Crystal & Space group & System & lab value & Method & Total (electronic + ionic) dielectric constant \\
\hline
wurtzite GaN & P63mc & - & static permittivity = 8.9 (300 K) & DFT (PBE) & 10.9 \\
ScGa5N6 & #146 & - & - & DFT (PBEsol) & 11.3 \\
ScInO3 & #12 & at 2.5 GPa & - & DFT (PBEsol) & 17.6 \\
Al2PAs & R3m & -1.5% uniaxial strain along [1-100] & - & DFT (PBEsol) & 11.0 \\
Ga2YN3 & #156 & - & - & DFT (r2SCAN) & 12.5 \\
ZnMgO2 & #156 & +3.6% biaxial strain in the (0001) plane, other dimensions held & - & DFT (PBE) & 9.3 \\
SnHfGe2O8 & #65 & - & - & DFT (PBEsol) & 16.4 \\
LiH & Fm-3m & +2% uniaxial strain along [111], other dimensions held & unstrained LiH (Fm-3m): static permittivity = 13.2 (298 K, 6Li isotope) & DFT (LDA) & 14.6 \\